Computed values

formula; case; method; remark; result
amorphous SiO2 with a surface OH density of 4.1 nm⁻²; "Si atom (in Cl2HSi; bonded to H and 2 Cl, and to O of the surface) of the adsorbed product of the step O-H* + SiHCl3 → O-SiHCl2* + HCl, θ = 0.69 nm⁻²"; r2SCAN on r2SCAN+rVV10 geometries; "one small patch, and a learned potential made the glass; the surface is metastable, as it has a lower form; the product may have lower forms"; "Bader charge of Si (ground state) 2.92 e; Bader charge of Si (with the core hole, counting its charge) 2.52 e; adsorbate's gain of Bader electrons with the core hole (which overstates the charge transfer) 0.23"
bare Si(100), with buckled dimers (p(2×2)); "surface Si atom (bonded to 3 Si, and to N of the adsorbate; 0.4 Å below the adsorbate-free surface's top heavy atom) beside intact adsorbed Co(CO)3(NO), coverage 0.85 per nm²"; r2SCAN on r2SCAN+rVV10 geometries; -; "Bader charge of Si (ground state) 0.81 e; Bader charge of Si (with the core hole, counting its charge) -0.25 e"